Simulation summary

Mg-Au-Al compound MgAu7Al2 in I4/mmm, tetragonal / DFT-r2SCAN / average Bader charge of Mg: 1.65 e / average Bader charge of Au: -0.83 e / average Bader charge of Al: 2.08 e
Mg-Hf-Pd-Au compound MgHfPdAu in F-43m, cubic / DFT-r2SCAN / average Bader charge of Mg: 1.59 e / average Bader charge of Hf: 1.76 e / average Bader charge of Pd: -1.48 e / average Bader charge of Au: -1.87 e
Ba-Zn-Sn compound BaZn2Sn2 in I4/mmm, tetragonal / DFT-r2SCAN / average Bader charge of Ba: 1.24 e / average Bader charge of Zn: -0.20 e / average Bader charge of Sn: -0.42 e
Sr2Ag6Zn in P-3m1 / DFT-r2SCAN / average Bader charge of Sr: 1.38 e / average Bader charge of Ag: -0.44 e / average Bader charge of Zn: -0.11 e
LiRa2AtO6 in Fm-3m, cubic / DFT-r2SCAN / average Bader charge of Li: 0.93 e / average Bader charge of Ra: 1.65 e / average Bader charge of At: 3.24 e / average Bader charge of O: -1.24 e
C7H15NaO7Te in P2_1, monoclinic / r2SCAN+rVV10 / average Bader charge of Na: 0.89 e / average Bader charge of H: 0.36 e / average Bader charge of C: 0.06 e / average Bader charge of O: -1.25 e / average Bader charge of Te: 2.02 e
Ir-Zn compound IrZn4 in Im-3m, cubic / DFT-r2SCAN / average Bader charge of Ir: -1.26 e / average Bader charge of Zn: 0.32 e
Fr4CuSi2O7 in P-1, triclinic / DFT-r2SCAN / average Bader charge of Fr: 0.87 e / average Bader charge of Cu: 1.05 e / average Bader charge of Si: 3.29 e / average Bader charge of O: -1.59 e